At the DFT-HSE06 level, thallium bismuth selenide (P-3m1) shows a calculated band-gap energy of 0.4 eV.